First-principles data

We ran DFT-PBEsol on the Σ7 (321)[-111] symmetric tilt grain boundary in L12 Al3Sc (remark: not checked against measurements) and found that its work of separation is 2.24 J/m².
When the Σ5 (210)[001] symmetric tilt grain boundary in rutile SnO2 is calculated with DFT-r2SCAN (remark: not checked against measurements; may depend on the cell's size), the work of separation is 1.68 J/m².
When the Mo-terminated A15 Mo3Si(001) / 7 O atoms per nm² / Mo2Si-terminated A15 Mo3Si(001) junction (listed from the bottom up, close-packed rows parallel) is calculated with DFT-PBEsol (remark: the same calculation in r2SCAN missed its lab check; an idealized interface), the work of separation (at the weakest cut) is 2.50 J/m².
We ran DFT-r2SCAN on the Σ7 (321)[-111] symmetric tilt grain boundary in fcc Ir (remark: not checked against measurements) and found that its work of separation is 4.77 J/m².
When the Σ35 (513)[11-2] symmetric tilt grain boundary in rock-salt TaC is calculated with DFT-PBEsol (remark: not checked against measurements), the work of separation is 4.31 J/m².
When the Mo/O/Mo sandwich with bcc (110) leads and an O coverage of 44.5 atoms/nm² (listed from the bottom up, close-packed rows parallel) is calculated with DFT-r2SCAN (remark: this method missed its lab check; an idealized interface; the parted faces rebuild; a lower structure may exist), the work of separation (at the weakest cut) is 0.92 J/m².
We ran RPBE on the Σ77 (645)[11-2] symmetric tilt grain boundary in CsCl-type IrAl (remark: not checked against measurements) and found that its work of separation is 2.72 J/m².
We ran DFT-PBEsol on the (013) TB in MnP-type NiSi (remark: not checked against measurements; the work of separation may be too high; may not be converged) and found that its work of separation is 3.52 J/m².
When the Σ33 (441)[1-10] symmetric tilt grain boundary in fcc Cu is calculated with DFT-r2SCAN (remark: not checked against measurements; a lower structure may exist; may depend on the cell's size), the work of separation is 2.84 J/m².
We ran DFT-r2SCAN on the Σ65 (810)[001] symmetric tilt grain boundary in fcc Al (remark: not checked against measurements) and found that its work of separation is 1.65 J/m².
We ran RPBE on the Σ29(520)[001] symmetric tilt GB in fcc Au (remark: not checked against measurements; may depend on the cell's size) and found that its work of separation is 0.94 J/m².
We ran DFT-PBEsol on Σ3 [1-10] symmetric tilt GB with (112) boundary plane in fcc Rh (remark: not checked against measurements) and found that its work of separation is 4.57 J/m².
We ran RPBE on the Σ3 (110) twist grain boundary in rock-salt TiC (remark: not checked against measurements) and found that its work of separation is 3.07 J/m².
When the C54 TiSi2(001) / 15.4 O atoms per nm² / bcc Mo(110) junction (listed from the bottom up, matched at 4:11 surface cells, strained by up to 2%, each crystal's close-packed rows turned from the last one's by 13°, with a the shortest axis and c the longest) is calculated with DFT-r2SCAN (remark: this method missed its lab check; an idealized interface; the parted faces rebuild; a lower structure may exist), the work of separation (at the weakest cut) is 0.82 J/m².
We ran DFT-r2SCAN on the Σ17 (223)[1-10] symmetric tilt grain boundary in bcc W (remark: not checked against measurements) and found that its work of separation is 5.33 J/m².
We ran DFT-PBEsol on the Σ9 (5 5 11)/(1 1 13)[1-10] asymmetric tilt grain boundary in diamond-cubic Si (remark: not checked against measurements; a lower structure may exist; may not be converged) and found that its work of separation is 2.49 J/m².
When the Σ51 (551)[1-10] symmetric tilt grain boundary in diamond-cubic C is calculated with DFT-r2SCAN (remark: not checked against measurements; may not be converged), the work of separation is 7.13 J/m².
When the fluorite CoSi2(111)/CoSi2(111) interface (Si termination on both sides) with 11.4 × 10¹⁴ N atoms/cm² (listed from the bottom up, close-packed rows parallel, the two leads twinned) is calculated with DFT-r2SCAN (remark: this method missed its lab check; an idealized interface; a lower structure may exist), the work of separation (at the weakest cut) is 2.16 J/m².
We ran DFT-r2SCAN on the boundary between matrix and twin for (312) twinning in C11b-phase MoSi2 (remark: not checked against measurements) and found that its work of separation is 2.74 J/m².
We ran DFT-r2SCAN on the Σ5 (210)[001] symmetric tilt grain boundary in rock-salt TiN (remark: not checked against measurements) and found that its work of separation is 2.73 J/m².
When the Σ43 (335)[1-10] symmetric tilt grain boundary in rock-salt MgO is calculated with DFT-PBEsol (remark: not checked against measurements), the work of separation is 2.50 J/m².
We ran DFT-r2SCAN on the Ru(0001)/O/Ru(0001) sandwich (hcp Ru, 15.8 O atoms per nm²) (listed from the bottom up, close-packed rows parallel) (remark: this method missed its lab check; an idealized interface) and found that its work of separation (at the weakest cut) is 1.09 J/m².
When the Σ83 (119)[1-10] symmetric tilt grain boundary in fluorite NiSi2 is calculated with DFT-r2SCAN (remark: not checked against measurements), the work of separation is 2.49 J/m².
When the Σ37 (743)[-111] symmetric tilt grain boundary in CsCl-type RuAl is calculated with DFT-PBEsol (remark: not checked against measurements; may depend on the cell's size), the work of separation is 4.40 J/m².